According to PBEsol, CdHgZn6Te8 (space group Cm, No. 8) has an E_form of -0.34 eV per atom. According to HSE06, LaCoPdP2 (space group P4/nmm) (remark: doubtful: it includes the strain energy of another functional's geometry) has an E_form of -1.08 eV per atom. At the rMS-RPBEl level, an isolated sheet of lithium hexachloroiridate(IV) (space group R-3, No. 148) (number of layers: 1) (remark: doubtful: it includes the strain energy of another functional's geometry) shows an E_form of -0.95 eV per atom. According to r²SCAN, CuAgHgSiSe2Te2 (space group Aem2, No. 39) has an E_form of -0.23 eV per atom. At the PBEsol level, TaNb2W5 (space group Cmcm) shows an E_form of -0.08 eV per atom. According to r²SCAN, Hf3NbC2Si2 (space group P3m1, No. 156) has an E_form of -0.80 eV per atom. At the HSE06 level, LaIn2S4 (space group Cmmm) (remark: doubtful: it includes the strain energy of another functional's geometry) shows an E_form of -1.04 eV per atom. At the r²SCAN level, orthorhombic BaCu2Se2 (remark: doubtful: it includes the strain energy of another functional's geometry) shows an E_form of -1.05 eV per atom. According to PET-OMat-S (machine-learned potential), Rh2Sb (space group Pnma, No. 62) has an E_form of -0.33 eV per atom. According to r²SCAN, MnVCo4Sn6 (space group Immm, No. 71) has an E_form of -0.02 eV per atom. At the HSE06 level, CsKUBr6 (space group F-43m, No. 216) (remark: doubtful: it includes the strain energy of another functional's geometry) shows an E_form of -1.81 eV per atom. According to r²SCAN, Zr2TiN3 (space group P-62c) has an E_form of -1.59 eV per atom. At the MS1 level, AgBiSTe (space group P4/nmm) (remark: doubtful: it includes the strain energy of another functional's geometry) shows an E_form of -0.08 eV per atom. According to r²SCAN, Sn2Si3 (space group I-4m2, No. 119) has an E_form of 0.16 eV per atom. According to r²SCAN, Pb4SnSSe4 (space group C2/m, No. 12) has an E_form of -0.63 eV per atom. According to r²SCAN+D3(BJ), SrAu2Zn2 (space group I4/mmm, No. 139) has an E_form of -0.53 eV per atom.